First-principles data

Crystal & Symmetry & Method & Enthalpy of mixing ΔH$_{mix}$ from the F-43m end members Li$_{2}$BeSn and Li$_{2}$BeGe [meV atom⁻¹] \\
\hline
cubic lithium beryllium tin germanide Li$_{8}$Be$_{4}$Sn$_{3}$Ge & No. 215 & PBEsol & 7.366 \\
Li4Be2SnGe & P-4m2 & RPA@r²SCAN & 12.11 \\